Simulation summary

| Compound | Space group | System | Functional | Remark | Result |
|---|---|---|---|---|---|
| molybdenum trichloride oxide | C2, #5 | - | hybrid DFT (HSE06) | - | calculated electronic gap between occupied and empty levels 1.793 eV; largest on-site spin moment 0.836 Bohr magnetons |
| TiP2O6F2 | P-3 | - | r²SCAN+D3(BJ) | - | a-axis lattice constant 5.072 angstrom |
| K1 Se2 Tl1(100) surface | I4/mcm, #140 | 12.0 Å film | WC | - | calculated minimum direct energy gap 1.340 eV |
| Ge1 Mn4 Si1 V2 | P4/mmm, #123 | neutral vanadium on the Ge site, 32-atom cell | DFT-PBEsol | - | average nearest-neighbor outward relaxation at the defect site -0.050 angstrom; largest host-atom relaxation distance 0.050 angstrom |
| B2 VRu | Pm-3m | Co substituting for V, 1 in 16 | DFT (r2SCAN) | doubtful: the cells may be in different spin or electronic states, so their differences needn't come from the stated change | a-axis lattice constant 2.988 angstrom; mean distance between the dopant and its 8 nearest neighbours 2.638 angstrom; change in average atomic volume 0.171 % |
| stannite Cu2ZnSiTe4 | I-42m, #121 | Ta_Cu, 1 in 10 | WC | doubtful: the moment doesn't fit the electron count, so bands are partly filled on this k-mesh | net μ_spin per cell 0.957 Bohr magnetons; largest on-site spin moment 0.449 Bohr magnetons |
| P1 Sc1 Sr1 | P4/nmm, #129 | - | DFT-PBEsol | - | minimum optical phonon frequency ω_min at the Γ point (imaginary modes negative) 73.48 cm-1 |
| Ca1 Ir2 Zr2 | Fmmm, #69 | - | WC | - | near-Fermi-level density of states (DOS, window half-width ≈ 0.4 eV) 0.662 states/eV per atom |
| Ag5 Ti1 | P4/mmm, #123 | - | mBEEF | - | near-Fermi-level density of states (DOS, window half-width ≈ 0.4 eV) 0.627 states/eV per atom |
| Al3 La1 S6 | R3, #146 | - | DFT-PBEsol | doubtful: the cell and its end members may not have kept one structure | formation energy referenced to the R-3c phases of La2S3 and Al2S3 73.14 meV/atom |
| Nb2 Te3(100) surface | C2/m, #12 | 12.4 Å film | DFT (LDA) | - | calculated E_gap 0.0 eV |
| C1 O1 Sc1 Y1 | C2/m, #12 | - | DFT (r2SCAN) | doubtful | directional harmonic mean hole mass ⟨1/mh*⟩⁻¹ 0.658 m0 |
| Ca4 Se1 Te3 | Cmmm, #65 | I_Se, 1 in 4 | hybrid DFT (HSE06) | - | substitution energy E_sub 1.8 eV |
| Rh2In2Sn | P4/mbm | (100) surface, 10.6 Å film | DFT (r2SCAN) | - | near-Fermi-level density of states (DOS, window half-width ≈ 0.2 eV) 0.559 states/eV per atom |
| Pt7Ni5 | P2/m | neutral Ni-on-Pt antisite (next to 7 Ni and 5 Pt), 24-atom cell | optPBE-vdW | - | near-Fermi-level density of states (DOS, window half-width ≈ 0.4 eV) 1.534 states/eV per atom; spin polarization P close to the Fermi level -38.29 %; net μ_spin per cell 11 Bohr magnetons; largest on-site spin moment 0.756 Bohr magnetons |
| Al1 P1 S2 Se2 | P222, #16 | neutral Vac_Al (next to 4 S), 24-atom cell | r²SCAN+D3(BJ) | - | net μ_spin per cell 1 Bohr magnetons; largest on-site spin moment 0.281 Bohr magnetons |
| Co6 Fe1 Ni5(001) surface | Immm, #71 | 15.5 Å film | DFT-PBEsol | - | near-Fermi-level density of states (DOS, window half-width ≈ 0.2 eV) 1.207 states/eV per atom; spin polarization P close to the Fermi level -72.09 %; largest on-site spin moment 2.530 Bohr magnetons |
| As2 Ni4 Y1 | P42/mnm, #136 | - | hybrid DFT (HSE06) | - | calculated E_gap 0.0 eV |
| Mo2 S3 Te1 | C2/m, #12 | neutral Vac_Mo (next to 4 S and 2 Te), 24-atom cell | HLE16 | - | calculated electronic gap between occupied and empty levels 0.141 eV |
| Mg3Cd2Zn3O8 | P3m1 | neutral Zn vacancy (site 2 of 3), 48-atom cell, from the pure elements | PBEsol+D3(BJ) | doubtful: it includes the strain energy of another functional's geometry | E_f 6.2 eV |
| La1 Na2 S4 Sb1 | P2/m, #10 | - | hybrid DFT (HSE06) | - | Hill shear modulus 25.78 GPa; aggregate Young's modulus Y (VRH) 64.53 GPa; ν_VRH 0.251; speed of sound (longitudinal, polycrystalline) 4.562 km s⁻¹; speed of sound (shear waves, polycrystal) 2.629 km s⁻¹; Debye temperature from elastic constants 300.5 K |
| Co1 Mg1 O3(0001) surface | R-3, #148 | 9.0 Å film | DFT-PBEsol | - | VBM depth below vacuum 6.8 eV |
| Pt2 S1 Se3 | P2/m, #10 | - | DFT (LDA) | doubtful: it includes the strain energy of another functional's geometry | formation energy referenced to the R-3m phases of PtS2 and PtSe2 2.860 meV/atom |
| Al1 Co3 Sc2 | - | (10-10) film, about 9 Å thick (on the ordered crystal's own axes), with Ni for the outermost Co | DFT-PBEsol | - | near-Fermi-level density of states (DOS, window half-width ≈ 0.2 eV) 1.061 states/eV per atom; spin polarization P close to the Fermi level -9.08 %; largest on-site spin moment 0.321 Bohr magnetons |
| Sc2Au3Ag | P4mm | - | HSEsol | - | calculated E_gap 0.0 eV |
| Cu3 Sb1 Se4 | P-43m, #215 | P_Se, 1 in 16 | r²SCAN+SOC | doubtful: it includes the strain energy of another functional's geometry | substitution energy E_sub 0.7 eV |
| Zr5Pb3Sn | P63/mcm | Al substituting for Sn, 1 in 4 | DFT (r2SCAN) | - | near-Fermi-level density of states (DOS, window half-width ≈ 0.4 eV) 0.586 states/eV per atom |
| cadmium carbodiimide | R-3m, #166 | Pt_Cd, 1 in 16 | hybrid DFT (HSE06) | - | calculated width of the largest electronic gap close to EF 2.255 eV; calculated electronic gap between occupied and empty levels 2.255 eV; net μ_spin per cell 2 Bohr magnetons; largest on-site spin moment 1.266 Bohr magnetons |
| Ba2 Co1 N2 | - | (001) film, about 13 Å thick (on the ordered crystal's own axes), with O for the outermost N | PBEsol+DMFT | - | largest long-lived d-shell local moment in the paramagnetic state 1.929 Bohr magnetons; max. d-shell μ_inst 2.093 Bohr magnetons |
| MgHgZn2S4 | R3m | (11-20) surface, 3.9 Å film | hybrid DFT (HSE06) | - | mean NN distance 2.308 angstrom; film thickness t from the outermost nuclear positions 2.499 angstrom; smallest interatomic separation 2.253 angstrom |
| Bi1 Rh1 S2 | R-3m, #166 | neutral Rh_Bi, 28-atom cell | hybrid DFT (HSE06) | - | near-Fermi-level density of states (DOS, window half-width ≈ 0.4 eV) 0.025 states/eV per atom |
| Ga8P3As5 | R3m | neutral P vacancy (site 2 of 3), 48-atom cell, from the pure elements | r²SCAN+D4 | doubtful: it includes the strain energy of another functional's geometry | E_f 3.9 eV |